DFT results

When a (10-10) film of GaAl (about 8 Å thick ({211} on the underlying cubic axes), with In for the outermost Al) is calculated with PBEsol, the mean nearest-neighbor separation is 2.791 Å, the thickness excluding van der Waals radii is 7.812 Å and the shortest interatomic distance between a substituted site and the remainder of the film is 2.946 Å.
We ran LDA on neutral Ta_Sn in Ta3SnS6 (space group P63/mcm) (40-atom supercell) and found that its mean outward displacement of first-shell atoms from the defect site is -0.372 Å and its maximum displacement of a host atom from its unrelaxed position is 0.497 Å.
We ran PET-MAD-S 1.6 (machine-learned potential) on a (110)-oriented surface of PtPdZn2 (space group Pmmm) (6.6 Å thick) and found that its γ_surf is 1.38 J/m2.
We ran PBEsol on Ta2NbGe6 (space group C222) and found that its formation energy from the elements is -0.38 eV/atom.
When In3Al3AsP2Bi3 (space group Cm) is calculated with PET-OMat-S+D3(BJ) (machine-learned potential), the B_0 is 50 GPa.
When bulk GeO2 (hexagonal, quartz type, P3121) is measured, the band gap is 6.6 eV. When the (0001) surface of alpha-quartz GeO2 (space group P3121) (7.7 Å film) is calculated with r2SCAN, the calculated band gap E_g is 3.14 eV.
When Cu substituting for Co in CsCo2As2 (space group I4/mmm) (1 in 10) is calculated with optB88-vdW, the electronic density of states near the Fermi level (within about 0.4 eV) is 0.632 states/eV per atom.
When a (010)-oriented surface of In2Te2S (space group Cm) (4.3 Å thick) is calculated with MACE-MPA-0 (machine-learned potential), the γ_surf is 0.21 J/m2.